Computed values

compound & symmetry & system & functional & remark & maximum zone-center phonon frequency (no LO-TO splitting) [cm⁻¹] \\
\hline
intermetallic TiNiGa & No. 189 & (10$\bar{1}$0)-plane biaxial strain: +1%, cell clamped out of plane & DFT (PBEsol) & without LO-TO splitting & 264 \\
NbWGeC$_3$ & No. 156 & - & PET-MAD-S 1.6 (machine-learned potential) & without LO-TO splitting & 705 \\
calcium silver sulfide (CaAg$_2$S$_4$) & No. 88 & - & DFT (PBEsol) & without LO-TO splitting & 359 \\
LaPt4Zn & P-6m2 & - & DFT (PBEsol) & without LO-TO splitting & 231 \\
scandium molybdenum silicide (Sc$_2$MoSi$_5$) & No. 107 & - & DFT (PBEsol) & without LO-TO splitting & 382 \\
intermetallic YRh$_2$Sn & No. 139 & +1.5% shear deformation between [110] and [001] & DFT (PBEsol) & without LO-TO splitting & 213 \\
TiPdNiIn & F-43m & - & r2SCAN meta-GGA & without LO-TO splitting & 203 \\
ruthenium platinum oxide (RuPtO$_4$) & No. 65 & (001)-plane biaxial strain: +2.4%, cell clamped out of plane & DFT (PBEsol) & without LO-TO splitting & 655 \\
intermetallic W$_3$In & No. 223 & - & HSE06 hybrid DFT & without LO-TO splitting & 225 \\
MgSc$_2$CAs & No. 123 & - & DFT (PBEsol) & without LO-TO splitting & 688 \\
titanium vanadium carbide (Ti$_2$VC$_3$) & No. 71 & - & DFT (PBEsol) & without LO-TO splitting & 697 \\
Y$_2$Se$_2$Te & No. 71 & - & PET-OMAD-S+D3(BJ) (machine-learned potential) & without LO-TO splitting & 208 \\
Hf$_2$ZrS$_3$Te$_3$ & No. 156 & - & rVV10 & without LO-TO splitting & 290 \\
Cs$_3$PS$_3$ & No. 160 & - & DFT (PBEsol) & without LO-TO splitting & 440 \\
magnesium cadmium zinc sulfide (MgCdZn$_3$S$_5$) & No. 160 & - & MACE-MPA-0+D3(BJ) (machine-learned potential) & without LO-TO splitting & 384 \\
CSe2 & R-3c & - & rVV10 & without LO-TO splitting & 1263 \\
cesium indium telluride (CsInTe$_2$) & No. 5 & - & PET-OMAD-S (machine-learned potential) & without LO-TO splitting & 194 \\
chalcopyrite magnesium germanium diarsenide & - & 2 GPa & DFT (PBEsol) & without LO-TO splitting & 302 \\
Pd3Au & I4/mmm & -1.5% biaxial strain in the (100) plane & DFT (PBEsol) & without LO-TO splitting & 218 \\
NaGeCl$_3$ & No. 161 & - & r²SCAN+D3(BJ)-ATM & without LO-TO splitting & 300 \\
CaCdC$_4$N$_4$S$_4$ & No. 5 & - & HSE06 hybrid DFT & without LO-TO splitting & 2112 \\
Ca$_4$CoCuAg$_2$N$_2$ & No. 139 & lattice parameters set to Sr$_4$CoCuAg$_2$N$_2$ values & SevenNet-l3i5 (machine-learned potential) & without LO-TO splitting & 653 \\
intermetallic Ni$_3$Rh & No. 221 & - & r2SCAN meta-GGA & without LO-TO splitting & 265 \\
titanium platinum silicide (TiPtSi) & No. 216 & ε$_{biax}$ = +0.5% in the (001) plane & DFT (PBEsol) & without LO-TO splitting & 298 \\
Bi$_3$O$_4$Br & No. 123 & - & DFT-LDA & without LO-TO splitting & 502 \\
NaAg4Cl5 & I4/mmm & +1.5% uniaxial strain along [001] & GFN1-xTB (tight binding) & without LO-TO splitting & 221 \\
TiAl (titanium monoaluminide) & No. 221 & lattice parameters set to FeAl values & AM05 & without LO-TO splitting & 492 \\
indium copper hafnium selenide (InCuHfSe$_3$) & No. 63 & - & r2SCAN meta-GGA & without LO-TO splitting & 213 \\
intermetallic NiCu$_2$In$_4$ & No. 166 & lattice parameters set to NiAu$_2$In$_4$ values & r2SCAN meta-GGA & without LO-TO splitting & 187 \\
CaMgAsH & No. 129 & - & LDA+SOC & without LO-TO splitting & 916 \\
VRh & Cmmm & +4.5% biaxial strain in the (100) plane & r2SCAN meta-GGA & without LO-TO splitting & 317 \\
Nb3N & P-6m2 & on the lattice of Re3N & PET-MAD-S 1.6 (machine-learned potential) & without LO-TO splitting & 738 \\